Calculated properties

PBEsol predicts that a (001)-oriented slab of Pt₂Ta (about 10 Å thick, with Ag for the outermost Pt) has a density of states N(E) averaged over approximately EF ± 0.2 eV of 0.752 states/eV per atom. r²SCAN predicts that substitutional titanium on the zinc site in spinel zinc gallate (Fd3̄m, No. 227) (1 in 4) has a unit-cell parameter a of 8.381 angstrom, a doped-site bond distance d_avg, averaged over the 4 nearest neighbours of 2.025 angstrom and a volumetric strain based on volume per atom of 1.927 %. MACE-MPA-0 (machine-learned potential) gives an Al₃Fe₂(001) slab (I4/mmm, No. 139) (21.4 Å film) a surface energy γ of 1.14 J m⁻². PBEsol predicts that a neutral N interstitial in V3N2 (R-3c) (40-atom cell, V-rich) has a defect formation enthalpy ΔHf of 2.36 eV. LDA predicts that AgYS₂ (C2/m, No. 12) has a hole effective mass (harmonic mean over directions) of 0.410 m₀. PBEsol+DMFT gives Mn₃Cr₃O₈ (C2/m, No. 12) (remark: not the ground state) a largest screened d-shell local moment in the paramagnetic phase of 4.810 μB and a largest instantaneous d-electron local moment of 4.829 μB. r²SCAN predicts that Ta3Ti2V2C7 (R-3m) has a heat of formation of -0.79 eV/atom. optPBE-vdW gives a PdPtCo₃(112̄0) slab (R3m, No. 160) (7.9 Å film) a work function of 4.91 eV. r²SCAN predicts that a FeCa₄O₅(100) slab (I4/m, No. 87) (3.7 Å film) (remark: doubtful: the reference from which the result counts may be unsound) has a surface energy γ of 0.90 J m⁻². HSE12s predicts that GeSi₈C (R3m, No. 160) has a density of states N(E) averaged over approximately EF ± 0.4 eV of 0.030 states/eV per atom. PET-OMat-S (machine-learned potential) predicts that Sb substituting for Sn (site 2 of 2) in PbSn4Te5 (C2/m) (1 in 12) has an energy of substitution of 0.76 eV. PET-MAD-S 1.6 (machine-learned potential) predicts that a neutral vacancy on the potassium sublattice in Cu₄KS₃ (P4/mmm, No. 123) (32-atom cell, from the pure elements) has a defect formation enthalpy ΔHf of 2.64 eV.